Calculated properties

PBEsol run on FrAgCu2Se2 in C2/m, -1% biaxial strain in the (010) plane finished: calculated smallest direct gap = 1.526 eV
PBEsol run on Mg2Zr2Zn in I4/mmm finished: density of states within about 0.2 eV of the Fermi level = 0.699 states/eV per atom, shear modulus (Hill average) = 36.20 GPa, Young's modulus (Hill average) = 92.77 GPa, elastic constant C11 = 105.0 GPa, elastic constant C12 = 57.10 GPa, elastic constant C13 = 56.30 GPa